| Formula | System | Theory | Remark | Result |
|---|---|---|---|---|
| O vacancy near the interface of SiO2 on Si3N4 (model 2) | 1.3 Å into the amorphous SiO2 from interface 1, at a site bonded to 2 Si | HSE06 hybrid DFT | one site in one model; includes a wider rearrangement of the stack; this method missed its lab check; includes rebonding | vertical CTL (-1 → 0) referenced to the VBM of a-Si3N4 0.88 eV; relaxation energy after the vertical transition from charge -1 to 0 2.42 eV; ΔQ (0/-1) 11.6 amu^½ Å |
| interstitial hydrogen near the interface between amorphous Al2O3 and the underlying amorphous Si3N4 | 4.6 Å into the amorphous Al2O3 from interface 1, bonded to 1 O at charge +1, bonded to 1 Al at charge -1 | HSE06 hybrid DFT | one site in one model; one charge is only metastable; the H stays a proton, with its electrons on the stack's own atoms; this method missed its lab check; includes rebonding | vertical CTL (0 → -1) referenced to the VBM of a-Si3N4 3.66 eV; relaxation energy after the vertical transition from charge 0 to -1 3.88 eV; ΔQ (0/-1) 4.5 amu^½ Å |